DFT results

crystal  symmetry  method  result
K2NaTlBr6  P21/c  r2SCAN+rVV10  mean Bader atomic volume of potassium 21.7 Å³; mean Bader atomic volume of sodium 9.4 Å³; mean Bader atomic volume of thallium 19.3 Å³; mean Bader atomic volume of bromine 40.4 Å³
Sc4AgS2  Cmcm  DFT-r2SCAN  mean Bader atomic volume of scandium 13.4 Å³; mean Bader atomic volume of silver 35.9 Å³; mean Bader atomic volume of sulfur 25.0 Å³
AgIn3  P4/mmm  DFT-r2SCAN  mean Bader atomic volume of silver 20.6 Å³; mean Bader atomic volume of indium 24.1 Å³
F6IrK2Na  Fm-3m  DFT-r2SCAN  mean Bader atomic volume of potassium 19.4 Å³; mean Bader atomic volume of sodium 7.2 Å³; mean Bader atomic volume of iridium 13.5 Å³; mean Bader atomic volume of fluorine 14.6 Å³
CsF8ScSn2  P-1  DFT-r2SCAN  mean Bader atomic volume of cesium 36.1 Å³; mean Bader atomic volume of scandium 8.2 Å³; mean Bader atomic volume of tin 24.8 Å³; mean Bader atomic volume of fluorine 16.5 Å³
Ga3GeNi4Y2  P-4m2  DFT-r2SCAN  mean Bader atomic volume of yttrium 15.2 Å³; mean Bader atomic volume of nickel 15.7 Å³; mean Bader atomic volume of gallium 16.2 Å³; mean Bader atomic volume of germanium 17.6 Å³
MgRh6Zr5  Immm  DFT-r2SCAN  mean Bader atomic volume of magnesium 5.7 Å³; mean Bader atomic volume of zirconium 13.3 Å³; mean Bader atomic volume of rhodium 22.6 Å³
Se  C2221  r2SCAN+rVV10  mean Bader atomic volume of selenium 29.2 Å³
CoGe2Nd2  C2/m  DFT-r2SCAN  mean Bader atomic volume of neodymium 21.9 Å³; mean Bader atomic volume of cobalt 16.0 Å³; mean Bader atomic volume of germanium 24.9 Å³
IrPdPt6  P4/mmm  DFT-r2SCAN  mean Bader atomic volume of iridium 14.8 Å³; mean Bader atomic volume of palladium 13.7 Å³; mean Bader atomic volume of platinum 15.4 Å³
AlAs3Ca2Pt7  I-4m2  DFT-r2SCAN  mean Bader atomic volume of calcium 12.9 Å³; mean Bader atomic volume of platinum 21.2 Å³; mean Bader atomic volume of aluminum 5.7 Å³; mean Bader atomic volume of arsenic 17.6 Å³
Sc4Nb2In3C3  C2/c  DFT-r2SCAN  mean Bader atomic volume of scandium 11.0 Å³; mean Bader atomic volume of niobium 15.6 Å³; mean Bader atomic volume of indium 29.4 Å³; mean Bader atomic volume of carbon 15.2 Å³
NaHoP2O7  P21/c  DFT-r2SCAN  mean Bader atomic volume of sodium 8.9 Å³; mean Bader atomic volume of holmium 13.4 Å³; mean Bader atomic volume of phosphorus 2.8 Å³; mean Bader atomic volume of oxygen 16.8 Å³
Sr2RhSbO6  P21/c  DFT-r2SCAN  mean Bader atomic volume of strontium 15.4 Å³; mean Bader atomic volume of rhodium 11.8 Å³; mean Bader atomic volume of antimony 8.8 Å³; mean Bader atomic volume of oxygen 12.4 Å³
Mg2(PO4)Cl  Pna21  DFT-r2SCAN  mean Bader atomic volume of magnesium 5.1 Å³; mean Bader atomic volume of phosphorus 2.7 Å³; mean Bader atomic volume of oxygen 15.4 Å³; mean Bader atomic volume of chlorine 29.8 Å³
LaRh  P63/mmc  DFT-r2SCAN  mean Bader atomic volume of lanthanum 23.0 Å³; mean Bader atomic volume of rhodium 26.5 Å³
Ag2CrGdO4  P-3m1  r2SCAN+U  mean Bader atomic volume of silver 21.2 Å³; mean Bader atomic volume of gadolinium 13.6 Å³; mean Bader atomic volume of chromium 9.2 Å³; mean Bader atomic volume of oxygen 12.9 Å³
GaNiO3  P-1  r2SCAN+U  mean Bader atomic volume of nickel 7.6 Å³; mean Bader atomic volume of gallium 7.1 Å³; mean Bader atomic volume of oxygen 10.8 Å³
InPd12Zn3  P4/mmm  DFT-r2SCAN  mean Bader atomic volume of palladium 15.8 Å³; mean Bader atomic volume of zinc 11.2 Å³; mean Bader atomic volume of indium 14.4 Å³
MgSc2Y  Immm  DFT-r2SCAN  mean Bader atomic volume of yttrium 23.5 Å³; mean Bader atomic volume of scandium 24.3 Å³; mean Bader atomic volume of magnesium 31.1 Å³
CsIrO6W  Imma  DFT-r2SCAN  mean Bader atomic volume of cesium 34.7 Å³; mean Bader atomic volume of iridium 11.1 Å³; mean Bader atomic volume of tungsten 8.6 Å³; mean Bader atomic volume of oxygen 13.2 Å³
Ca3Ge13Ir4  Pm-3n  DFT-r2SCAN  mean Bader atomic volume of calcium 12.9 Å³; mean Bader atomic volume of iridium 21.9 Å³; mean Bader atomic volume of germanium 18.7 Å³
LaScGa2  Fm-3m  DFT-r2SCAN  mean Bader atomic volume of lanthanum 23.0 Å³; mean Bader atomic volume of scandium 13.8 Å³; mean Bader atomic volume of gallium 27.3 Å³
Au4Sc5Ti  P4/mmm  DFT-r2SCAN  mean Bader atomic volume of scandium 11.7 Å³; mean Bader atomic volume of titanium 26.2 Å³; mean Bader atomic volume of gold 28.2 Å³
Ca2MnO8Ta2  C2/c  r2SCAN+U  mean Bader atomic volume of calcium 11.6 Å³; mean Bader atomic volume of manganese 10.6 Å³; mean Bader atomic volume of tantalum 9.6 Å³; mean Bader atomic volume of oxygen 13.9 Å³
Ge2RuY2  C2/m  DFT-r2SCAN  mean Bader atomic volume of yttrium 16.4 Å³; mean Bader atomic volume of ruthenium 22.5 Å³; mean Bader atomic volume of germanium 23.9 Å³
pyrochlore Er2Mn2O7  -  r2SCAN+U  mean Bader atomic volume of erbium 12.0 Å³; mean Bader atomic volume of manganese 6.8 Å³; mean Bader atomic volume of oxygen 11.7 Å³
O7Si2SnZr  C2  DFT-r2SCAN  mean Bader atomic volume of zirconium 10.4 Å³; mean Bader atomic volume of tin 19.2 Å³; mean Bader atomic volume of silicon 2.8 Å³; mean Bader atomic volume of oxygen 15.0 Å³
CsBaNbO4  P21/m  r2SCAN+rVV10  mean Bader atomic volume of cesium 37.8 Å³; mean Bader atomic volume of barium 25.7 Å³; mean Bader atomic volume of niobium 11.7 Å³; mean Bader atomic volume of oxygen 19.6 Å³
InNpVCl6  P-31c  r2SCAN+U  mean Bader atomic volume of indium 33.1 Å³; mean Bader atomic volume of neptunium 21.6 Å³; mean Bader atomic volume of vanadium 11.5 Å³; mean Bader atomic volume of chlorine 33.6 Å³
Sr3AlAs3  Cmce  r2SCAN+rVV10  mean Bader atomic volume of strontium 20.8 Å³; mean Bader atomic volume of aluminum 7.3 Å³; mean Bader atomic volume of arsenic 43.2 Å³
C2InNb4P  P-6m2  DFT-r2SCAN  mean Bader atomic volume of niobium 13.3 Å³; mean Bader atomic volume of indium 23.9 Å³; mean Bader atomic volume of carbon 11.7 Å³; mean Bader atomic volume of phosphorus 18.0 Å³